| Formula | Symmetry | System | Functional | Work function Φ [eV] |
|---|---|---|---|---|
| yttrium zirconium nitride Y2ZrN3 | P-3m1 | (10-12) surface | r2SCAN meta-GGA | 1.74 |
| BaBiO3 | Pm-3m | (100) surface | r2SCAN meta-GGA | 4.76 |
| (0001)-oriented hexagonal GeMn3 surface | - | - | r2SCAN meta-GGA | 4.20 |
| strontium magnesium silicide SrMg5Si2 | Immm | (010) surface | r2SCAN meta-GGA | 2.96 |
| TiMo5 intermetallic | C2/m | (310) surface | r2SCAN meta-GGA | 4.55 |
| hafnium titanium nitride HfTiN2 | P4/mmm | (110) surface | r2SCAN meta-GGA | 2.29 |
| MnFeGa intermetallic | Pnma | (113) surface | r2SCAN meta-GGA | 4.32 |
| Mn4FeCo3 intermetallic | Immm | (101) surface | r2SCAN meta-GGA | 3.78 |